{"compound": "FePd3", "space_group": "Pm-3m, #221", "system": "on the lattice of Ni3Fe", "method": "MACE-MPA-0 (machine-learned potential)", "longitudinal wave speed c_L in a polycrystal [km/s]": 7.866, "aggregate shear-wave velocity V_S [km/s]": 3.698, "Debye temperature (elastic) [K]": 554.5}
{"compound": "rock-salt AgBr", "space_group": "Fm-3m", "system": "started as rocksalt", "experiment": "longitudinal speed of sound 3.06 km/s (low temperature, LA phonon velocity near zone centre), Debye temperature 150 K", "method": "r2SCAN+D3(BJ)+SOC", "longitudinal wave speed c_L in a polycrystal [km/s]": 3.098, "aggregate shear-wave velocity V_S [km/s]": 1.272, "Debye temperature (elastic) [K]": 149.4}
{"compound": "Al3As2Sb", "space_group": "C222_1, #20", "method": "SevenNet-l3i5 (machine-learned potential)", "longitudinal wave speed c_L in a polycrystal [km/s]": 5.043, "aggregate shear-wave velocity V_S [km/s]": 2.640, "Debye temperature (elastic) [K]": 296.3}
{"compound": "SnGeSi4N8", "space_group": "Pm, #6", "method": "DFT-PBE", "longitudinal wave speed c_L in a polycrystal [km/s]": 8.570, "aggregate shear-wave velocity V_S [km/s]": 4.492, "Debye temperature (elastic) [K]": 654.5}
{"compound": "SbZn3", "space_group": "Pm-3m, #221", "system": "on the lattice of TiZn3", "method": "PET-OMAD-S (machine-learned potential)", "longitudinal wave speed c_L in a polycrystal [km/s]": 4.957, "aggregate shear-wave velocity V_S [km/s]": 1.601, "Debye temperature (elastic) [K]": 223.5}
{"compound": "InAgK2Br6", "space_group": "Fm-3m, #225", "method": "DFT-PBEsol", "remark": "doubtful", "longitudinal wave speed c_L in a polycrystal [km/s]": 3.192, "aggregate shear-wave velocity V_S [km/s]": 1.527, "Debye temperature (elastic) [K]": 160.7}
{"compound": "antiperovskite SnSc3C", "method": "PET-MAD-S 1.6 (machine-learned potential)", "longitudinal wave speed c_L in a polycrystal [km/s]": 6.397, "aggregate shear-wave velocity V_S [km/s]": 3.972, "Debye temperature (elastic) [K]": 493.1}
{"compound": "Al3TiNi4", "space_group": "Im-3m, #229", "method": "PET-OMat-S (machine-learned potential)", "longitudinal wave speed c_L in a polycrystal [km/s]": 6.265, "aggregate shear-wave velocity V_S [km/s]": 3.192, "Debye temperature (elastic) [K]": 459.5}
{"compound": "AuCu3-type ThSn3", "space_group": "Pm-3m", "method": "SevenNet-0 (machine-learned potential)", "longitudinal wave speed c_L in a polycrystal [km/s]": 2.863, "aggregate shear-wave velocity V_S [km/s]": 1.079, "Debye temperature (elastic) [K]": 121.6}
{"compound": "Li3SbTe4", "space_group": "P-43m, #215", "method": "MACE-MPA-0+D3(BJ) (machine-learned potential)", "longitudinal wave speed c_L in a polycrystal [km/s]": 1.232, "aggregate shear-wave velocity V_S [km/s]": 0.741, "Debye temperature (elastic) [K]": 79.04}
{"compound": "Al3PAs2", "space_group": "Imm2, #44", "method": "r2SCAN+rVV10", "longitudinal wave speed c_L in a polycrystal [km/s]": 6.613, "aggregate shear-wave velocity V_S [km/s]": 3.762, "Debye temperature (elastic) [K]": 444.8}
{"compound": "HfC", "space_group": "Fm-3m", "system": "on the lattice of HfN", "experiment": "unstrained HfC (NaCl type, Fm-3m): Debye temperature 461 K (298 K, diffraction, X-ray Debye-Waller factors)", "method": "PET-OMAD-S (machine-learned potential)", "longitudinal wave speed c_L in a polycrystal [km/s]": 6.343, "aggregate shear-wave velocity V_S [km/s]": 3.682, "Debye temperature (elastic) [K]": 540.9}